DFT results

[r2SCAN+rVV10] rhombohedral Sb2Te3: r2SCAN-BTE phonon thermal conductivity at 300 K, maximised over all directions = 2.05 W/m·K
[Boltzmann equation in r2SCAN+rVV10] AsMgPSn [I2_12_12_1, no. 24]: r2SCAN BTE coherent share of κ_lat at 300 K = 0.64 %, κ_L,max/κ_L,min at 300 K (r2SCAN, BTE) = 1.07, lowest principal lattice thermal conductivity at 300 K from the phonon Boltzmann equation with r2SCAN force constants = 12.28 W/m·K, average phonon linewidth-to-frequency ratio at 300 K from the Boltzmann transport equation with r2SCAN = 0.84 %, average κ_lat (r2SCAN+vdW, 300 K) = 12.7 W/m·K
[DFT-r2SCAN] Nb2Ni [I4/mcm, no. 140], (321) facet, spin-restricted: surface energy σ = 2.53 J m-2
[DFT-r2SCAN] Sr2YbMgSi2O8 [P21/c] (remark: with spin-orbit coupling): energy relative to competing phases = 41 meV/atom
[DFT-r2SCAN] CoFe2Ni [F-43m, no. 216]: magnetization M = 2.08 μB/atom
[r2SCAN+DMFT at 600 K with a fixed double counting, paramagnetic, with an assumed rate for phonons] Cr2Rh4Ga7 [R-3m], double counting: fixed, bands: r2scan, kelvin: 600: DMFT resistivity at 600 K = 132 μΩ-cm, DMFT Seebeck coefficient at 600 K = 19 μV K⁻¹
[DFT-HSE06] BaLa2O4 [Fd-3m, no. 227]: computed E_g^dir = 4.84 eV, computed E_g (with SOC) = 4.80 eV
[DFT-r2SCAN] CNNb2 [I4_1/amd, no. 141]: magnetization M = 0.00 μB/atom
[HSE06+D3] AgAlP2S6 [P2/c]: computed E_g^dir = 3.11 eV, calculated density = 3.31 g/cc, energy relative to competing phases = 5 meV/atom
[r2SCAN+rVV10] ordered Hf0.5Zr0.5Se [P-6m2, no. 187]: cell volume per atom = 19.8 Å³ per atom
[vdW-DF3-opt2] ClCs2 [R-3m, no. 166]: magnetization M = 0.00 μB/atom
[Boltzmann equation in PET-OMat, on a structure that the potential relaxed and DFT didn't] NiAl2O4 [Imma], temperature: 300 (remark: without scattering by spins): lattice thermal conductivity κ_b at 300 K from BTE calculations with an ML potential = 32.10 W/m·K, c-axis lattice thermal conductivity at 300 K from the Boltzmann transport equation with a machine-learned potential = 31.69 W/m·K
[DFT-PBEsol] C6GeTh [P6_3mc, no. 186]: calculated density = 3.28 g/cc, energy relative to competing phases = 1097 meV/atom
[DFT-r2SCAN] Ba3Bi6CaMg5 [P31m, no. 157]: magnetization M = 0.00 μB/atom
[DFT-HSE06] AsIn3Se3 [Cm, no. 8]: minimum direct CB1–CB2 splitting near the CBM (HSE06, up to 5 eV) = 1.03 eV, limited conduction-band DOS effective mass from HSE06 = 0.12 m₀
[Boltzmann equation in PET-OMat, on a structure that the potential relaxed and DFT didn't] BiNb3NiO13Pb3 [P1, no. 1], temperature: 300 (remark: without scattering by spins): average lattice thermal conductivity at 300 K from the Boltzmann transport equation with a machine-learned potential = 0.92 W/m·K, maximum directional lattice thermal conductivity κ_lat at T = 300 K (BTE with MLIP force constants) = 0.98 W/m·K, lattice thermal conductivity along the least conductive direction at 300 K (BTE, machine-learned potential) = 0.88 W/m·K, ratio of maximum to minimum directional lattice thermal conductivity at 300 K from the Boltzmann transport equation with a machine learning interatomic potential = 1.11, isotopically pure mean κ_L at 300 K (MLIP, BTE) = 0.92 W/m·K, 300 K lattice thermal conductivity (LTC) along a from the Peierls–Boltzmann equation using a machine-learned potential = 0.97 W/m·K
[DFT-r2SCAN] Zr3AsSe2 [P-6m2] (remark: the magnetic order is undecided): maximum on-site magnetic moment = 0.14 μ_B, μ_0M = 0.07 T, magnitude of the spin polarization at the Fermi level = 66 %, FM stabilisation energy against the most favourable competing order = 0.0 meV per magnetic atom
[r2SCAN+rVV10] CaPbSe3Sr [I4mm, no. 107], temperature: 300: r2SCAN-BTE phonon thermal conductivity at 300 K, maximised over all directions = 3.96 W/m·K, κ_L (avg., isotopically pure, 300 K, r2SCAN-BTE) = 3.32 W/m·K, four-phonon scattering rate of heat-carrying phonons normalized to their total rate at 300 K (Boltzmann equation, r2SCAN functional) = 14.2 %, mean free path above which phonons carry half of the heat at 300 K (Boltzmann transport, r²SCAN) = 15.9 nm, r2SCAN phonon thermal conductivity in the a direction at 300 K from Boltzmann transport theory = 3.96 W/m·K, component of the lattice thermal conductivity tensor along b at 300 K (DFT-r2SCAN, BTE) = 3.96 W/m·K
[Slack's formula on r2SCAN's elastic constants] marcasite LiO2 [Pnnm]: lattice thermal conductivity at 300 K from the Slack model = 11.7 W/m·K
[r2SCAN+rVV10] Cs2STe2 [Cc, no. 9], (13-1) facet: surface energy σ = 0.29 J m-2
[DFT-HSE06] NbO4Pr [C2/c, no. 15] (remark: 4f levels left out): computed E_g^dir = 5.43 eV
[Boltzmann equation in r2SCAN+U, with Ba's mass set to 226] BaCr2O6V [Cmc2_1, no. 36], temperature: 300, mass of: Ba, mass: 226.0 (remark: without scattering by spins): directionally averaged κ_L at 300 K from the r2SCAN+U phonon BTE with one element's mass altered = 8.50 W/m·K, largest principal value of the r2SCAN+U BTE lattice thermal conductivity tensor at 300 K after mass substitution on one element = 12.20 W/m·K, lowest directional κ_L at 300 K (r2SCAN+U, phonon BTE, one element's mass altered) = 2.93 W/m·K, κ_L,max/κ_L,min at 300 K with the mass of one element modified (r²SCAN+U, BTE) = 4.17, average isotopically pure lattice thermal conductivity at 300 K (BTE, r2SCAN+U, atomic mass of one element modified) = 8.56 W/m·K, lattice thermal conductivity along the a axis at 300 K from the Boltzmann transport equation using r²SCAN+U, with the mass of one element altered = 12.20 W/m·K
[DFT-r2SCAN] ordered Sr2Hg0.5Cd0.5Sn [R-3m, no. 166]: heat of formation = -0.68 eV atom⁻¹
[DFT-r2SCAN] F6GeMg [R-3, no. 148], temperature: 300: r2SCAN-BTE phonon thermal conductivity at 300 K, maximised over all directions = 9.52 W/m·K, κ_L (avg., isotopically pure, 300 K, r2SCAN-BTE) = 7.92 W/m·K, four-phonon scattering rate of heat-carrying phonons normalized to their total rate at 300 K (Boltzmann equation, r2SCAN functional) = 13.0 %, mean free path above which phonons carry half of the heat at 300 K (Boltzmann transport, r²SCAN) = 27.7 nm, r2SCAN phonon thermal conductivity in the a direction at 300 K from Boltzmann transport theory = 7.04 W/m·K, component of the lattice thermal conductivity tensor along b at 300 K (DFT-r2SCAN, BTE) = 7.04 W/m·K
[DFT-r2SCAN] KSbP2S6 [P1], (001) surface: surface energy σ = 0.02 J m-2
[r2SCAN+rVV10] ZnIn3N4 [P-43m]: calculated density = 6.66 g/cc, energy relative to competing phases = 179 meV/atom, cohesion energy = 3.55 eV atom⁻¹, total density of states (TDOS) at E_F = 0.39 per eV per atom
[DFT-r2SCAN] GaO4Sb [I4_1md, no. 109]: orientationally averaged coefficient of linear thermal expansion α_L at 300 K from fully quasiharmonic r²SCAN calculations = 5.0 10⁻⁶/K, r²SCAN fraction of the positive part of CTE(300 K) compensated by modes with γ_i < 0 = 1 %, ratio of lattice thermal conductivity to coefficient of linear thermal expansion at 300 K (r2SCAN) = 5.14 MW/m
[Boltzmann equation in r2SCAN] Ag2CuTaTe4 [P-42m, no. 111], temperature: 300: direction-averaged lattice contribution to the thermal conductivity at 300 K from Boltzmann transport theory at the r2SCAN level = 2.64 W/m·K, lowest principal lattice thermal conductivity at 300 K from the phonon Boltzmann equation with r2SCAN force constants = 2.36 W/m·K, κ_L,max/κ_L,min at 300 K (r2SCAN, BTE) = 1.34, average phonon linewidth-to-frequency ratio at 300 K from the Boltzmann transport equation with r2SCAN = 2.42 %, r2SCAN BTE coherent share of κ_lat at 300 K = 1.49 %
[r2SCAN+rVV10] Mg2SeS [R-3m]: cell volume per atom = 18.9 Å³ per atom
[r2SCAN+U] MgO4SiV [Pnma, no. 62]: G = 77 GPa, Young's modulus = 194 GPa
[DFT-r2SCAN] B5BeZr3 [R32, no. 155]: heat of formation = -0.94 eV atom⁻¹
[DFT-r2SCAN] N5O2Sc7 [R-3m, no. 166]: calculated density = 4.38 g/cc, energy relative to competing phases = 13 meV/atom, cohesion energy = 6.67 eV atom⁻¹, total density of states (TDOS) at E_F = 0.17 per eV per atom